compound, system, method, remark, quadrupole coupling C_Q of ¹¹⁵In [MHz]
amorphous InGaZnO4 generated with a cooling rate of 270 K/ps, "In atom (bonded to 6 O; 3.80 Å from the defect) at interstitial H (charge +1; as a hydroxyl; nearest metals Ga at 2.3 Å, Ga at 2.5 Å, In at 3.2 Å, Ga at 3.4 Å and In at 3.5 Å)", HSE06 on r2SCAN geometries, "such values missed their lab check, which had only other elements; a learned potential made the glass; includes a lasting rearrangement of the glass", -146